Computed values

r2SCAN+rVV10 predicts that the reaction Sn-O + H2O → Sn-OH + H-O of one molecule with one Sn-O bond in amorphous ZnSnO3 (at one 2.13 Å bond picked as typical, with the attacked Sn bonded to 6 O, and the leaving O to 1 Zn and 2 Sn at angles of 102° and 134° to the bond, before the molecule comes) (remark: a learned potential made the glass) has a partial charge of the attacked tin from Bader analysis of 2.53 e and a Bader charge q(O) of the leaving atom of -1.28 e.

r2SCAN predicts that an In atom (neighbours O at 2.12, 2.13, 2.13 and 2.15 Å; H at 1.95 Å; nearest metal In at 3.33 Å; 1.95 Å from the defect) at an O vacancy holding one H (charge +1; as H on metal; the missing O was bonded to 4 In; nearest metals In at 2.1 Å, In at 2.1 Å, In at 2.5 Å, In at 2.9 Å and Zn at 3.7 Å) in amorphous InGaZnO_x (In/Ga/Zn molar ratio 10/1/1) (remark: not checked against measurements; a learned potential made the glass; without the cell's charged background, about 0.2 eV higher per unit of positive charge; with the core hole its sign may differ) has an initial-state In 1s core-level shift (CLS) from the mean In binding energy in the defect-free film of 0.59 eV and an initial-state chemical shift of the In 1s XPS binding energy from the same atom's defect-free value of 0.40 eV.

r2SCAN with a full core hole predicts that an O atom (neighbours Ga at 1.81 Å (which has 4 O), Zn at 1.88 Å (4 O), Zn at 1.96 Å (4 O)) in amorphous Ga-Zn mixed oxide with a molar Ga-to-Zn ratio of 1:1 (defect-free, quenched sample 5, 1 eV broadening, energy scale calibrated to ZnO's measured peak) (remark: not checked against measurements; a learned potential made the glass) has an O K-edge XAS cross section at the maximum of the sole peak of 1.16 Mb.

r2SCAN gives N on O's site with added F near the interface of amorphous SiO2 on amorphous InGaZnO4 (6.5 Å into the amorphous InGaZnO4 from interface 1) (remark: one site in one model; one charge is only metastable; includes a wider rearrangement of the stack; an unsure charge correction; the same calculation in HSE06 missed its lab check) an ε(+5/+4) − E_VBM, a-InGaZnO4 of -2.34 eV.

r2SCAN gives a Zn atom (bonded to 4 O; 3.90 Å from the defect) at an O vacancy (charge +2; the missing O was bonded to 1 Ga and 2 Zn; nearest metals Zn at 2.1 Å, Zn at 2.1 Å, Ga at 2.5 Å, Zn at 2.9 Å and Zn at 3.3 Å) in amorphous Ga-Zn mixed oxide with a molar Ga-to-Zn ratio of 1:2 (remark: such values missed their lab check; a learned potential made the glass; includes a lasting rearrangement of the glass) a C_Q(⁶⁷Zn) of -11.3 MHz and an EFG asymmetry parameter η of 0.27.

rev-vdW-DF2 gives NO adsorbed on the Rh(111) surface precovered with 3.0 × 10^14 CH2CHCH2/cm² (1.01 nm² cell) an adsorbate net charge from Bader charge analysis of -0.58 e, an adsorption-induced work function shift Δφ of 0.32 eV and a highest harmonic vibrational frequency of the adsorbate of 1412 cm⁻¹.

r2SCAN molecular dynamics predicts that the recoil ejection of Si from the surface of reconstructed, unterminated β-Si3N4(0001) slab (kick along the outward normal to the Si atom, which has 3 Si-N bonds to the surface and lies 0.66 Å below the highest atom, 1.50 nm² cell at 0 K) (remark: not checked against measurements; a weaker kick sends it skimming sideways, and might free it in the end; from the kinematics of one elastic head-on hit from behind, so not a sputtering threshold) has a He ion energy at which the maximum energy transfer equals the threshold recoil energy of 39.7 eV, a Ne ion energy at which the maximum energy transfer equals the threshold recoil energy of 17.8 eV, an Ar ion energy at which the maximum energy transfer equals the threshold recoil energy of 17.9 eV, a Kr ion energy at which the maximum energy transfer equals the threshold recoil energy of 23.1 eV, a Xe ion energy at which the maximum energy transfer equals the threshold recoil energy of 29.9 eV and an electron beam energy at the knock-on threshold of 188 keV.

r2SCAN ΔSCF on r2SCAN+rVV10 geometries predicts that an F atom (bonded to C; F-C 1.36 Å; one of 4 alike) of intact adsorbed hexafluorobutadiene on hydroxylated monoclinic HfO2(-111) surface (2.3 terminal OH/nm², 2.3 bridging OH/nm²) (coverage 0.76 per nm²) (remark: not checked against measurements; a bond of the surface opens) has a F 1s chemical shift referenced to gas-phase C4F6, mean of 4 F bonded to C of -2.58 eV, an initial-state part of the F 1s BE shift, referenced to F bonded to C in gaseous C4F6, mean over 4 such atoms of -1.30 eV and a final-state (screening) contribution to the F 1s binding-energy shift relative to F bonded to C in gaseous C4F6, averaged over 4 such atoms of -1.28 eV.

r2SCAN predicts that Sb on As's site at the Ga core of the 30° Shockley partial in GaAs [F-43m] (Burgers vector 1/6⟨112⟩, line along ⟨110⟩, glide plane (111), core structure: glide set, with its core atoms paired along the line, one defect per 16.0 Å of line) has a Sb nearest-neighbour distance at the dislocation core (q = 0) of 2.57 Å, a Löwdin Q(Sb), core site, charge state 0 of 0.21 e, a distance of the lowest-energy site from the dislocation core centre, charge state 0 of 3.5 Å and a ΔV/V (Voronoi) of its most favorable site in the clean core (q = 0) of 4.4 %.

ωB97X-D3(BJ) predicts that the ligand-exchange pathway from RhH2F4 + SiH4 to RhH3F3 + SiH3F in the gas phase has a d(Si–F) of the new bond in the second product of 1.61 Å, a Mayer bond order (MBO) of the newly formed Si–F bond in the second product of 1.06 and a Hirshfeld charge at the Si center of the second product of 0.43 e.

PBEsol gives randomly placed Ag atoms on W sites in W [Im-3m] (3.0 per 100 lattice sites) a typical Ag–Ag nearest-neighbor distance of 5.35 Å, a typical separation of Ag from its nearest W neighbour of 2.76 Å and a typical W–W nearest-neighbor distance of 2.70 Å.

HSE06 predicts that W on Si's site near the interface of SiO2 on Si3N4 (1.2 Å into the amorphous SiO2 from interface 2, at a site bonded to 1 N + 3 O) (remark: one site in one model; one charge is only metastable; this method missed its lab check) has a vertical CTL (+2 → +1) referenced to the VBM of a-Si3N4 of 0.56 eV, a lattice relaxation energy following the vertical +2 → +1 transition of 0.92 eV and a mass-weighted distortion ΔQ (+2/+1) of 2.3 amu^½ Å.

ωB97M-V/C-PCM//B3LYP-D4 predicts that Si-H bond scission in Si(OSiH3)2(SiH3)-H by water, helped by H3PO4, in aqueous solution (cluster model of native silicon oxide) (3 further explicit waters, etchant at 1 mol/L, associative path) (remark: this method missed its lab check) has a G_rel of the reactant complex (RC) at 25 °C, with the infinitely separated reactants set to zero of 33.0 kJ/mol, a G_rel of the 1st TS (Si–O formation with 2-fold H transfer, 25 °C, separated reactants as reference) of 99.9 kJ/mol, a G(adduct intermediate) − G(separated reactants) at 25 °C of 73.0 kJ/mol, a ΔG‡ of TS2 (Si–H scission with H transfer, 25 °C) measured from the separated reactants of 106.8 kJ/mol and a Gibbs free energy change from the separated reactants to the product complex at 25 °C of -53.9 kJ/mol.

optB88-vdW on rev-vdW-DF2 geometries gives an ordered monolayer of the sulfonic acid C6H6O3S (R-SO3H → RSO3* + H*, R = phenyl, H* on a surface anion) on clean AlN(10-10) (2.59 molecules per nm², 2 per cell) (remark: this kind of calculation missed its lab check; such changes were mostly too negative) a work function shift relative to the uncoated surface, from the vacuum potential step in the absence of band bending of -0.96 eV.

RPBE on rescaled PBEsol geometries predicts that a freestanding nanowire (growth direction [100], diameter 0.48 nm) of nickel [Fm-3m] (6 atoms per repeat, 300 K, current along the wire) (remark: not checked against measurements) has a ballistic conductance at -0.2 eV relative to the Fermi level of 3.32 G₀, a ballistic conductance at -0.1 eV relative to the Fermi level of 3.00 G₀, a ballistic conductance at +0.1 eV relative to the Fermi level of 3.35 G₀ and a ballistic conductance at +0.2 eV relative to the Fermi level of 3.94 G₀.

DD-PBE0 on HSE06 geometries gives Mg on Al's site next to Mg on Al's site in theta-Al2O3 [C2/m] (charge 0, spin 1, on the Al site with 6 O at a mean 1.93 Å and the Al site with 6 O at a mean 1.93 Å, about Ci symmetry, nucleus: O with 2 Al at 1.71 to 1.73 Å and 1 Mg at 1.96 Å, 2.85 Å from the atom with the most spin, mean of 2 alike) an isotropic ¹⁷O hyperfine constant A_iso of -2.05 MHz, an A_dip(¹⁷O) (A∥ = A_iso + 2A_dip) of -1.77 MHz, a ¹⁷O nuclear quadrupole coupling e²Qq/h of 3.10 MHz and a spin-up minus spin-down electron count in the atom's Voronoi cell of 0.018 electrons.